Simulation summary

## Nb3Mo3C4 (space group P4mm), +1.6% biaxial strain in the (001) plane
DFT-r2SCAN results
strain perpendicular to the (001) plane: -0.956 %

## Ta2WRu9 (space group P4/mmm, no. 123), biaxially strained by +1% in the (001) plane
DFT-PBEsol results
strain perpendicular to the (001) plane: -1.044 %

## kesterite Cu2HgSnSe4, biaxially strained by -2% in the (001) plane
DFT-PBE results
strain perpendicular to the (001) plane: 2.569 %

## LaGdCuO4 (space group I4mm, no. 107), biaxially strained by -0.75% in the (001) plane
DFT-PBE results
strain perpendicular to the (001) plane: 0.429 %

## Ta2VC3 (space group I4/mmm), -0.75% biaxial strain in the (001) plane
DFT-r2SCAN results
strain perpendicular to the (001) plane: 0.322 %

## NbNi9Ga2 (space group P4/mmm, no. 123), biaxially strained by -2% in the (001) plane
DFT-PBEsol results
strain perpendicular to the (001) plane: 2.477 %

## Nb2Cr2CN (space group P4mm, no. 99), biaxially strained by -1.5% in the (001) plane
DFT-r2SCAN results
strain perpendicular to the (001) plane: 0.941 %

## ordered PbZr0.5Ti0.5O3 (space group I4mm, no. 107), biaxially strained by -1% in the (001) plane
DFT-PBEsol results
strain perpendicular to the (001) plane: 1.681 %

## CsSn2Cl5 (space group I4/mcm, no. 140), biaxially strained by -1% in the (001) plane
DFT-PBE results
strain perpendicular to the (001) plane: 0.789 %

## W5Mo2 (space group I4/mmm), +2.4% biaxial strain in the (001) plane
DFT-PBE results
strain perpendicular to the (001) plane: -1.649 %

## BaCoFeAs2 (space group I-4m2, no. 119), biaxially strained by +2% in the (001) plane
DFT-PBEsol results
strain perpendicular to the (001) plane: -2.233 %

## La2ScAlO6 (space group I4/m, no. 87), biaxially strained by -0.8% in the (001) plane
DFT-PBEsol results
strain perpendicular to the (001) plane: 0.531 %

## Al2AsSb (space group P-4m2), +2% biaxial strain in the (001) plane
DFT-PBEsol results
strain perpendicular to the (001) plane: -2.066 %

## Mg2SO (space group P4/mmm, no. 123), biaxially strained by -1% in the (001) plane
DFT-PBEsol results
strain perpendicular to the (001) plane: 0.526 %

## Br2Cl3F3 (space group Cm, no. 8), biaxially strained by +2.25% in the (001) plane
PBE+D3(BJ) results
strain perpendicular to the (001) plane: -1.482 %

## Ruddlesden–Popper Sr4V3O10, biaxially strained by -0.5% in the (001) plane
DFT-PBE results
strain perpendicular to the (001) plane: 0.444 %

## LaFePtGe2 (space group I-4m2, no. 119), biaxially strained by +1.5% in the (001) plane
DFT-PBE results
strain perpendicular to the (001) plane: -1.516 %

## Co3Pt2Ni3 (space group P-4m2), -2% biaxial strain in the (001) plane
DFT-PBEsol results
strain perpendicular to the (001) plane: 2.358 %

## Y5Ni2Bi (space group I4/mcm), +1.2% biaxial strain in the (001) plane
DFT-PBEsol results
strain perpendicular to the (001) plane: -1.612 %

## CeRu2Si2 (space group I4/mmm, no. 139), biaxially strained by -1.5% in the (001) plane
DFT-PBEsol results
strain perpendicular to the (001) plane: 1.362 %

## NbP (space group I41md), -3% biaxial strain in the (001) plane
DFT-PBE results
strain perpendicular to the (001) plane: 3.082 %

## Na2CaOF2 (space group P4/mmm, no. 123), biaxially strained by +1% in the (001) plane
DFT-PBEsol results
strain perpendicular to the (001) plane: -0.336 %

## BaAl4 (space group I4/mmm, no. 139), biaxially strained by +4.5% in the (001) plane
DFT-r2SCAN results
strain perpendicular to the (001) plane: -3.004 %

## Sr2ZnN2 (space group I4/mmm), -1% biaxial strain in the (001) plane
DFT-PBEsol results
strain perpendicular to the (001) plane: 0.456 %

## rutile RuO2, biaxially strained by +1.2% in the (001) plane
DFT-PBEsol results
strain perpendicular to the (001) plane: -0.918 %

## NbAg (space group P4/mmm), +1.5% biaxial strain in the (001) plane
DFT-PBEsol results
strain perpendicular to the (001) plane: -1.981 %

## MnCoNi2 (space group Pmmm), -2.4% biaxial strain in the (001) plane
DFT-PBEsol results
remark: not the ground state
strain perpendicular to the (001) plane: 1.397 %

## Cu15Al4 (space group P4/mmm, no. 123), biaxially strained by +1.5% in the (001) plane
DFT-r2SCAN results
strain perpendicular to the (001) plane: -2.083 %

## Sr2ZrRuO6 (space group I4/m, no. 87), biaxially strained by +3.6% in the (001) plane
DFT-r2SCAN results
strain perpendicular to the (001) plane: -2.097 %

## Fe3Ni2 (space group P4/mmm, no. 123), biaxially strained by -1% in the (001) plane
DFT-PBEsol results
strain perpendicular to the (001) plane: 0.882 %

## RhCd2 (space group P4/mmm), +1.6% biaxial strain in the (001) plane
DFT-PBEsol results
strain perpendicular to the (001) plane: -1.319 %

## Ti2Rh3Co3 (space group P-4m2, no. 115), biaxially strained by +0.5% in the (001) plane
DFT-PBE results
strain perpendicular to the (001) plane: -0.556 %